Simulation summary

crystal; symmetry; system; method; remark; result
Nb2WAlC2; P3m1; Va_W[0] (6-fold site), calculated in a cell of 48 atoms; GGA-PBEsol; -; density of states within about 0.4 eV of the Fermi level 0.345 states/eV per atom
Zr3Pd2In; P4/mmm; -; AM05; -; density of states within about 0.4 eV of the Fermi level 0.924 states/eV per atom
TiMo2Mn; F-43m; vanadium substituting for Mn, on 1 of 8 sublattice sites; r²SCAN; -; substitution energy -0.4 eV
ordered CaSe0.8Te0.2(001) surface; I4/m; thickness t = 6.0 Å; HSE12+SOC; -; computed band gap 3.5 eV
Au3Cu2Ge(110) surface; P4/mmm; thickness t = 4.4 Å; HSE12+SOC; -; computed band gap 0.0 eV
WMoSSe3; Pm; sheet, 2 layers; r²SCAN+D3(BJ); -; cleavage energy 0.5 J/m²
Sb7PS12; Pm; -; rev-vdW-DF2; -; hole mass (harmonic mean over directions) 0.822 m_e
YAu2Ga2; I4/mmm; neutral Au interstitial, 25-atom cell, from the pure elements; GGA-PBEsol; -; defect formation energy 0.9 eV
V2IrTe6; C2/m; -; HSE; doubtful: it includes the strain energy of another functional's geometry; energy of formation -0.5 eV per atom
ordered In0.75Ga0.25P0.25Sb0.75(010) surface; Cm; thickness t = 11.1 Å; GGA-PBEsol; -; surface energy 0.5 J/m²
γ-trititanium pentoxide; -; S_O (site 1 of 3), on 1 of 20 sublattice sites; r²SCAN; -; "lattice constant a 10.06 Å; lattice constant b 5.137 Å; lattice constant c 7.366 Å; mean distance from the doped site to its 4 nearest neighbours 2.310 Å; change in volume per atom 3.627 %"
Ca2LaTaO6; R-3; Zr substituting for Ta, 1 in 7; optB88-vdW; doubtful: it includes the strain energy of another functional's geometry; substitution energy 1.5 eV
Pd2AgTe4; I41/amd; -; r²SCAN+SOC; -; density of states within about 0.4 eV of the Fermi level 0.554 states/eV per atom
YSi2; P6/mmm; Li substituting for Si, 1 in 16; GGA-PBEsol; -; substitution energy -0.9 eV
B1 magnesium selenide; -; -; vdW-DF-cx; -; "Poisson's ratio (Hill average) 0.208; longitudinal speed of sound in a polycrystal 5.427 km/s; transverse speed of sound in a polycrystal 3.294 km/s; elastic Debye temperature 393.1 K"
TaPt2(110) surface; I4/mmm; thickness t = 11.9 Å; rMS-RPBEl; -; computed band gap 0.0 eV